{"compound": "Ca3AuAl3Si2", "space_group": "P-62m", "method": "r²SCAN", "Fermi-level DOS projected onto Ca 3d orbitals (per eV per Ca atom)": 0.078, "Fermi-level DOS projected onto Au 5d orbitals (per eV per Au atom)": 0.073, "Fermi-level DOS projected onto Al 3p orbitals (per eV per Al atom)": 0.11, "Fermi-level DOS projected onto Si 3p orbitals (per eV per Si atom)": 0.088}
{"compound": "intermetallic ZrVCr", "space_group": "Imma, #74", "method": "r²SCAN", "Fermi-level DOS projected onto Zr 4d orbitals (per eV per Zr atom)": 1.01, "Fermi-level DOS projected onto V 3d orbitals (per eV per V atom)": 1.26, "Fermi-level DOS projected onto Cr 3d orbitals (per eV per Cr atom)": 0.77}
{"compound": "intermetallic ScMg5", "space_group": "Cmmm, #65", "method": "r²SCAN", "Fermi-level DOS projected onto Sc 3d orbitals (per eV per Sc atom)": 1.77}
{"compound": "calcium gadolinium titanium oxide Ca3GdTi4O12", "space_group": "Pm, #6", "method": "r²SCAN+U", "Fermi-level DOS projected onto Ca 3d orbitals (per eV per Ca atom)": 0.013, "Fermi-level DOS projected onto Gd 5d orbitals (per eV per Gd atom)": 0.018, "Fermi-level DOS projected onto Gd 4f orbitals (per eV per Gd atom)": 0.046, "Fermi-level DOS projected onto Ti 3d orbitals (per eV per Ti atom)": 0.68, "Fermi-level DOS projected onto O 2p orbitals (per eV per O atom)": 0.021}
{"compound": "κ-Zr9Mo4S", "method": "r²SCAN", "Fermi-level DOS projected onto Zr 4d orbitals (per eV per Zr atom)": 0.88, "Fermi-level DOS projected onto Mo 4d orbitals (per eV per Mo atom)": 0.60, "Fermi-level DOS projected onto S 3p orbitals (per eV per S atom)": 0.043}
{"compound": "yttrium rhodium arsenide YRh5As2", "space_group": "Immm, #71", "method": "r²SCAN", "Fermi-level DOS projected onto Y 4d orbitals (per eV per Y atom)": 0.50, "Fermi-level DOS projected onto Rh 4d orbitals (per eV per Rh atom)": 0.72, "Fermi-level DOS projected onto As 4s orbitals (per eV per As atom)": 0.055, "Fermi-level DOS projected onto As 4p orbitals (per eV per As atom)": 0.24}
{"compound": "chromium oxide Cr5O8", "space_group": "C2/m, #12", "method": "r²SCAN+U", "Fermi-level DOS projected onto Cr 3d orbitals (per eV per Cr atom)": 0.52, "Fermi-level DOS projected onto O 2p orbitals (per eV per O atom)": 0.33}
{"compound": "rubidium chromium bromide Rb2CrBr6", "space_group": "Fm-3m, #225", "method": "r²SCAN+U+rVV10", "Fermi-level DOS projected onto Cr 3d orbitals (per eV per Cr atom)": 0.19, "Fermi-level DOS projected onto Br 4p orbitals (per eV per Br atom)": 1.23}
{"compound": "intermetallic Hf3Zr3PtBi2", "space_group": "P-62m, #189", "method": "r²SCAN", "Fermi-level DOS projected onto Hf 5d orbitals (per eV per Hf atom)": 0.65, "Fermi-level DOS projected onto Zr 4d orbitals (per eV per Zr atom)": 0.80, "Fermi-level DOS projected onto Pt 5d orbitals (per eV per Pt atom)": 0.19, "Fermi-level DOS projected onto Bi 6s orbitals (per eV per Bi atom)": 0.005, "Fermi-level DOS projected onto Bi 6p orbitals (per eV per Bi atom)": 0.045}
{"compound": "intermetallic FePd14Al", "space_group": "P4/mmm, #123", "method": "r²SCAN", "Fermi-level DOS projected onto Fe 3d orbitals (per eV per Fe atom)": 0.64, "Fermi-level DOS projected onto Pd 4d orbitals (per eV per Pd atom)": 0.93, "Fermi-level DOS projected onto Al 3p orbitals (per eV per Al atom)": 0.22}
{"compound": "intermetallic La4Ir2Au", "space_group": "Pnma, #62", "method": "r²SCAN", "Fermi-level DOS projected onto La 5d orbitals (per eV per La atom)": 0.67, "Fermi-level DOS projected onto La 4f orbitals (per eV per La atom)": 0.072, "Fermi-level DOS projected onto Ir 5d orbitals (per eV per Ir atom)": 0.11, "Fermi-level DOS projected onto Au 5d orbitals (per eV per Au atom)": 0.034}
{"compound": "MnInZrTe3", "space_group": "Cmcm", "method": "r²SCAN+rVV10", "Fermi-level DOS projected onto Mn 3d orbitals (per eV per Mn atom)": 0.42, "Fermi-level DOS projected onto In 5s orbitals (per eV per In atom)": 0.028, "Fermi-level DOS projected onto In 5p orbitals (per eV per In atom)": 0.16, "Fermi-level DOS projected onto Zr 4d orbitals (per eV per Zr atom)": 1.33, "Fermi-level DOS projected onto Te 5s orbitals (per eV per Te atom)": 0.006, "Fermi-level DOS projected onto Te 5p orbitals (per eV per Te atom)": 0.084}
{"compound": "calcium platinum zinc phosphide Ca2Pt7ZnP3", "space_group": "I-4m2, #119", "method": "r²SCAN", "Fermi-level DOS projected onto Ca 3d orbitals (per eV per Ca atom)": 0.14, "Fermi-level DOS projected onto Pt 5d orbitals (per eV per Pt atom)": 0.25, "Fermi-level DOS projected onto Zn 3d orbitals (per eV per Zn atom)": 0.005, "Fermi-level DOS projected onto P 3p orbitals (per eV per P atom)": 0.33}
{"compound": "intermetallic V2Ni3Ru3", "space_group": "Pmmm, #47", "method": "r²SCAN", "Fermi-level DOS projected onto V 3d orbitals (per eV per V atom)": 0.51, "Fermi-level DOS projected onto Ni 3d orbitals (per eV per Ni atom)": 0.57, "Fermi-level DOS projected onto Ru 4d orbitals (per eV per Ru atom)": 0.70}
{"compound": "intermetallic Y3Sn4", "space_group": "Cmcm, #63", "method": "r²SCAN", "Fermi-level DOS projected onto Y 4d orbitals (per eV per Y atom)": 0.47, "Fermi-level DOS projected onto Sn 5s orbitals (per eV per Sn atom)": 0.019, "Fermi-level DOS projected onto Sn 5p orbitals (per eV per Sn atom)": 0.16}
{"compound": "Ba2BiTeO6", "space_group": "Fm-3m, #225", "method": "r²SCAN", "Fermi-level DOS projected onto Ba 5d orbitals (per eV per Ba atom)": 0.010, "Fermi-level DOS projected onto Bi 6s orbitals (per eV per Bi atom)": 0.032, "Fermi-level DOS projected onto Bi 6p orbitals (per eV per Bi atom)": 0.30, "Fermi-level DOS projected onto Te 5s orbitals (per eV per Te atom)": 0.39, "Fermi-level DOS projected onto Te 5p orbitals (per eV per Te atom)": 0.046, "Fermi-level DOS projected onto O 2p orbitals (per eV per O atom)": 0.13}
{"compound": "SnSiP3", "space_group": "Pnma", "method": "r²SCAN", "Fermi-level DOS projected onto Sn 5s orbitals (per eV per Sn atom)": 0.26, "Fermi-level DOS projected onto Sn 5p orbitals (per eV per Sn atom)": 0.094, "Fermi-level DOS projected onto Si 3p orbitals (per eV per Si atom)": 0.098, "Fermi-level DOS projected onto P 3p orbitals (per eV per P atom)": 0.20}
{"compound": "intermetallic ZrGaSn", "space_group": "Cmcm, #63", "method": "r²SCAN", "Fermi-level DOS projected onto Zr 4d orbitals (per eV per Zr atom)": 0.84, "Fermi-level DOS projected onto Ga 4s orbitals (per eV per Ga atom)": 0.047, "Fermi-level DOS projected onto Ga 4p orbitals (per eV per Ga atom)": 0.21, "Fermi-level DOS projected onto Sn 5s orbitals (per eV per Sn atom)": 0.029, "Fermi-level DOS projected onto Sn 5p orbitals (per eV per Sn atom)": 0.23}
{"compound": "ordered ZnGa4.5Al0.5", "space_group": "P4/mmm, #123", "method": "r²SCAN", "Fermi-level DOS projected onto Zn 3d orbitals (per eV per Zn atom)": 0.012, "Fermi-level DOS projected onto Ga 4s orbitals (per eV per Ga atom)": 0.11, "Fermi-level DOS projected onto Ga 4p orbitals (per eV per Ga atom)": 0.30, "Fermi-level DOS projected onto Al 3p orbitals (per eV per Al atom)": 0.29}
{"compound": "LaPtGa6", "space_group": "P4/mmm", "method": "r²SCAN", "Fermi-level DOS projected onto La 5d orbitals (per eV per La atom)": 0.36, "Fermi-level DOS projected onto La 4f orbitals (per eV per La atom)": 0.16, "Fermi-level DOS projected onto Pt 5d orbitals (per eV per Pt atom)": 0.10, "Fermi-level DOS projected onto Ga 4s orbitals (per eV per Ga atom)": 0.059, "Fermi-level DOS projected onto Ga 4p orbitals (per eV per Ga atom)": 0.22}
{"compound": "intermetallic La2MgPd3Al4", "space_group": "P-4m2, #115", "method": "r²SCAN", "Fermi-level DOS projected onto La 5d orbitals (per eV per La atom)": 1.13, "Fermi-level DOS projected onto La 4f orbitals (per eV per La atom)": 0.092, "Fermi-level DOS projected onto Pd 4d orbitals (per eV per Pd atom)": 0.23, "Fermi-level DOS projected onto Al 3p orbitals (per eV per Al atom)": 0.86}
{"compound": "intermetallic Mg5Ga2", "space_group": "C2/c, #15", "method": "r²SCAN", "Fermi-level DOS projected onto Ga 4s orbitals (per eV per Ga atom)": 0.043, "Fermi-level DOS projected onto Ga 4p orbitals (per eV per Ga atom)": 0.51}
{"compound": "Y2PdAu3Ga4", "space_group": "P-4m2", "method": "r²SCAN", "Fermi-level DOS projected onto Y 4d orbitals (per eV per Y atom)": 0.86, "Fermi-level DOS projected onto Pd 4d orbitals (per eV per Pd atom)": 0.33, "Fermi-level DOS projected onto Au 5d orbitals (per eV per Au atom)": 0.12, "Fermi-level DOS projected onto Ga 4s orbitals (per eV per Ga atom)": 0.041, "Fermi-level DOS projected onto Ga 4p orbitals (per eV per Ga atom)": 0.42}
{"compound": "HfTi4Ni", "space_group": "P4/mmm", "method": "r²SCAN", "Fermi-level DOS projected onto Hf 5d orbitals (per eV per Hf atom)": 1.14, "Fermi-level DOS projected onto Ti 3d orbitals (per eV per Ti atom)": 0.92, "Fermi-level DOS projected onto Ni 3d orbitals (per eV per Ni atom)": 0.50}
{"compound": "intermetallic Co3Ni", "space_group": "P21/m, #11", "method": "r²SCAN", "Fermi-level DOS projected onto Co 3d orbitals (per eV per Co atom)": 0.54, "Fermi-level DOS projected onto Ni 3d orbitals (per eV per Ni atom)": 0.49}
{"compound": "tin telluride Sn5Te7", "space_group": "C2/m, #12", "method": "r²SCAN+rVV10", "Fermi-level DOS projected onto Sn 5s orbitals (per eV per Sn atom)": 0.20, "Fermi-level DOS projected onto Sn 5p orbitals (per eV per Sn atom)": 0.060, "Fermi-level DOS projected onto Te 5s orbitals (per eV per Te atom)": 0.008, "Fermi-level DOS projected onto Te 5p orbitals (per eV per Te atom)": 0.41}
{"compound": "cesium potassium silver fluoride Cs2KAg2F7", "space_group": "I4/mmm, #139", "method": "r²SCAN", "Fermi-level DOS projected onto Ag 4d orbitals (per eV per Ag atom)": 0.72, "Fermi-level DOS projected onto F 2p orbitals (per eV per F atom)": 0.16}
{"compound": "intermetallic PtIn4", "space_group": "I4/mmm, #139", "method": "r²SCAN", "Fermi-level DOS projected onto Pt 5d orbitals (per eV per Pt atom)": 0.19, "Fermi-level DOS projected onto In 5s orbitals (per eV per In atom)": 0.062, "Fermi-level DOS projected onto In 5p orbitals (per eV per In atom)": 0.40}
{"compound": "intermetallic Mg8Pt2Ga", "space_group": "C2/m, #12", "method": "r²SCAN", "Fermi-level DOS projected onto Pt 5d orbitals (per eV per Pt atom)": 0.11, "Fermi-level DOS projected onto Ga 4s orbitals (per eV per Ga atom)": 0.047, "Fermi-level DOS projected onto Ga 4p orbitals (per eV per Ga atom)": 0.52}
{"compound": "intermetallic Ca3MgCu", "space_group": "P21/m, #11", "method": "r²SCAN", "Fermi-level DOS projected onto Ca 3d orbitals (per eV per Ca atom)": 0.69, "Fermi-level DOS projected onto Cu 3d orbitals (per eV per Cu atom)": 0.057}
{"compound": "intermetallic NbVRhPt", "space_group": "Pmmm, #47", "method": "r²SCAN", "Fermi-level DOS projected onto Nb 4d orbitals (per eV per Nb atom)": 0.73, "Fermi-level DOS projected onto V 3d orbitals (per eV per V atom)": 1.03, "Fermi-level DOS projected onto Rh 4d orbitals (per eV per Rh atom)": 0.31, "Fermi-level DOS projected onto Pt 5d orbitals (per eV per Pt atom)": 0.20}
{"compound": "eta-carbide-type W3Co3N", "method": "r²SCAN", "Fermi-level DOS projected onto W 5d orbitals (per eV per W atom)": 0.59, "Fermi-level DOS projected onto Co 3d orbitals (per eV per Co atom)": 0.68, "Fermi-level DOS projected onto N 2p orbitals (per eV per N atom)": 0.067}